First-principles data

Compound & Space group & System & experiment & Method & Remark & Result \\
\hline
Co$_{2}$NiSi$_{6}$ & P$\bar{3}$m1 & substitutional In on the Si site (next to 1 Co and 3 Ni), 4.17% In & - & DFT-LDA & - & DOS within ~0.4 eV of E$_{F}$ 0.263 states/eV per atom \\
RuIr$_{3}$Si$_{8}$ & Cmmm & - & - & GGA-PBEsol & - & DOS within ~0.4 eV of E$_{F}$ 0.428 states/eV per atom \\
HfZr$_{2}$N$_{2}$ & P2/m & - & - & r2SCAN meta-GGA & - & DOS within ~0.4 eV of E$_{F}$ 0.388 states/eV per atom; alloy formation enthalpy from the R$\bar{3}$m parent compounds Hf$_{3}$N$_{2}$ and Zr$_{3}$N$_{2}$ -1.534 meV/atom \\
Ti$_{3}$NbSi$_{4}$ & Pmmm & - & - & PW91 & - & DOS within ~0.4 eV of E$_{F}$ 0.598 states/eV per atom \\
covellite copper monosulfide & - & substitutional Sb on the Cu site (3-fold site), 16.7% Sb & - & r2SCAN meta-GGA & doubtful: the cell's symmetry or starting geometry may have kept it from a lower structure & DOS within ~0.4 eV of E$_{F}$ 0.440 states/eV per atom \\
PtFe & C2/m & - & PtFe (chemically ordered): ordered moment = 2.8 μB (for Fe, neutron diffraction) & GGA-PBE & - & DOS within ~0.4 eV of E$_{F}$ 0.918 states/eV per atom; spin polarization around the Fermi energy -55.78 %; maximum spin magnetic moment on a single atom 2.923 Bohr magnetons \\
Al$_{2}$CS & R$\bar{3}$m & neutral S-site vacancy, 28-atom cell & - & GGA-PBEsol & doubtful: the average over energy may be far from the value at the Fermi level itself, and can even change the other way & DOS within ~0.4 eV of E$_{F}$ 0.058 states/eV per atom \\
Mo$_{6}$IrAu & Pm$\bar{3}$ & substitutional Li on the Au site, 1 in 4 & - & r2SCAN+D3(BJ)-ATM & doubtful: the average over energy may be far from the value at the Fermi level itself, and can even change the other way & DOS within ~0.4 eV of E$_{F}$ 0.956 states/eV per atom \\